DFT results

According to r²SCAN, an interstitial carbon atom paired with a substitutional phosphorus atom on the ruthenium site in ruthenium metal (Ru) (space group P6₃/mmc, hexagonal) (supercell of 96 sites, pair distance 3.48 Å, 3 shared host neighbours, C with 6 neighbouring Ru) (remark: not checked against measurements; the interaction reaches far, so further shells and periodic images may matter) has a binding energy of the complex (positive if association is favoured) of 0.089 eV.

According to r²SCAN, the substitutional Al-P pair (both on Mo sites) in molybdenum (Mo) (space group Im-3m, cubic) (supercell of 108 sites, pair 5.22 Å apart on sites 5.23 Å apart, no host atom adjacent to both) (remark: this method missed its lab check on indium's pairs in Cu and Ag; may not be converged with the k-mesh) has a binding energy of the complex (positive if association is favoured) of 0.027 eV.

According to r²SCAN, the Ge–O complex, with Ge substituting for Si and O sitting off-center in the Ni vacancy, in nickel monosilicide (NiSi) (space group Pnma, orthorhombic) (MnP-type, 96-site supercell, pair separation 2.95 Å, lattice-site separation 2.26 Å, no common host neighbors, O coordinated by 3 Si) (remark: not checked against measurements; may include binding to the vacancy beside O) has a binding energy of the complex (positive if association is favoured) of 0.277 eV.